Computed values

- amorphous InGaZnO<sub>4</sub>, Zn atom (bonded to 4 O and 1 H; to 5 O without the defect; 1.94 Å from the defect) at an O vacancy holding one H (charge +1; as H on metal; the missing O was bonded to 1 In, 1 Ga and 2 Zn; nearest metals Ga at 1.9 Å, Zn at 2.3 Å, Zn at 2.4 Å, In at 2.5 Å and Zn at 3.2 Å): r2SCAN meta-GGA (remark: such values missed their lab check; a learned potential made the glass) zinc-67 quadrupolar coupling C_Q -22.2 MHz, electric field gradient asymmetry parameter 0.75
- stepped H-covered Si(001)-(2×1) with SB steps of the rebonded type, reaction Cl(g) + H* → HCl(g) (abstraction by a radical) at a surface Si atom that is rebonded to a step, surface supercell of 4.73 nm²: r2SCAN+rVV10 (remark: not checked against measurements; the path is probably at a poor site) reaction energy from separated reactants to separated products -1.10 eV, reaction energy ΔE, separated reactants → adsorbed products (before desorption) -1.31 eV, desorption energy of the gaseous product 0.22 eV
- bare Cu(100), ordered monolayer of the carboxylic acid C13H26O2 (R-COOH → RCOO* + ½ H2, R = dodecyl), 4.51 molecules per nm², 2 per cell: optB88-vdW on rev-vdW-DF2 geometries (remark: not checked against measurements; noisy by about 0.05 eV) bare-surface work function Φ<sub>0</sub> 4.85 eV
- the gas-phase dissociation Si(O)HBr⁺ → SiOBr⁺ + H: ωB97M-V//ωB97X-D3(BJ) (remark: not checked against measurements; the ion is at best metastable) energy of dissociation at 0 K 2.07 eV
- reaction C<sub>2</sub>F<sub>4</sub>(g) + e⁻ → C<sub>2</sub>F<sub>3</sub>⁻(g) + F(g), parent molecule: tetrafluoroethylene: PBE0-D3(BJ)//ωB97X-D3(BJ) (remark: not checked against measurements) thermochemical reaction threshold ΔE(0 K) 3.23 eV
- perovskite SrTiO<sub>3</sub> with 1 Ti replaced by Hf in a supercell of 4 formula units, pseudomorphic (111) film on SrRuO<sub>3</sub>, P1 symmetry: DFT-LDA (remark: not checked against measurements; for one orientation of the dopants) energy of the strained cell relative to the stress-free cell 12.1 meV per formula unit, average in-plane stress (tensile positive) -3.2 GPa, applied in-plane strain ε<sub>∥</sub> (biaxial, tensile > 0) -0.99 %
- a-In-Ga-Zn-O (In:Ga:Zn = 5:1:3) containing an F_i defect, electron chemical potential at the CBM, ½F<sub>2</sub> as the reservoir: HSE06 (relaxed in HSE06) (remark: a learned potential made the glass; not checked against measurements) site-to-site variation (standard deviation) of ΔH<sub>f</sub> for the defect with charge -1 0.29 eV
- interfacial Cu at coincident Ru(0001)/low-quartz SiO<sub>2</sub>(0001) (O-terminated), 1 solute per 0.82 nm², 13:4 surface unit cell match, twist angle 13.9°, SiO<sub>2</sub> strain -0.9% and -0.9%: DFT (PBEsol) (remark: the same calculation in r2SCAN missed its lab check; an idealized interface, with no sites tried inside the SiO2; the fracture surfaces are metastable; the bare oxygen-rich face may have a lower form) change in ideal work of separation per segregant atom, Rice-Wang thermodynamic model, segregant on the Ru fracture surface (negative if embrittling) 0.00 eV